DFT results

formula, system, method, remark, quadrupole coupling eQVzz/h of ²⁵Mg [MHz], field-gradient asymmetry η, net spin on the atom (in its Voronoi cell) [electrons], net s spin on the atom (in its PAW sphere) [electrons], net d spin on the atom (in its PAW sphere) [electrons]
B1 magnesium oxide, "complex formed by a vacant Mg site and a F dopant on an O site, charge +2, spin 3/2, about C2v symmetry, nucleus: Mg with 6 O at 2.00 to 2.25 Å, 2.25 Å from the atom with the most spin, mean of 2 alike", HSE06, "HSE06, which gave the structure, may spread the hole too far", 5.97, 0.20, 0.006, -0.002, 0.002